Simulation summary

| Formula | Symmetry | Case | Functional | Remark | ΔE_f [eV] |
|---|---|---|---|---|---|
| SiC | P3m1 | neutral Si vacancy (site 1 of 3), 24-atom cell, C-rich | r²SCAN | - | 4.4 |
| Al₃PAsSb | P3m1 | neutral Al_Sb defect, 24-atom cell, from the pure elements | TPSS | doubtful: it includes the strain energy of another functional's geometry | 1.8 |
| L12 trinickel silicide | - | neutral Si_Ni defect, 32-atom cell, Si-rich | MACE-MPA-0 (machine-learned potential) | - | -0.7 |
| MgZn₄Te₅ | Cm | neutral V_Te defect (site 4 of 5), 30-atom cell, from the pure elements | r2SCAN+D3(BJ) | doubtful: it includes the strain energy of another functional's geometry | 3.5 |
| Li | Fm-3m | neutral C interstitial, 36-atom cell, from the pure elements | GGA-PBEsol | - | 1.9 |
| LaIrSi₃ | I4mm | neutral V_La defect, 25-atom cell, from the pure elements | revTPSS | doubtful: it includes the strain energy of another functional's geometry | 5.2 |
| W₃MoS₄Se₄ | P1 | neutral V_Se defect (site 4 of 4), 24-atom cell, from the pure elements | rev-vdW-DF2 | doubtful: it includes the strain energy of another functional's geometry | 2.7 |
| HfTi₂NbN₄ | Pmm2 | neutral V_Nb defect, 32-atom cell, from the pure elements | PET-OMat-S (machine-learned potential) | - | 1.0 |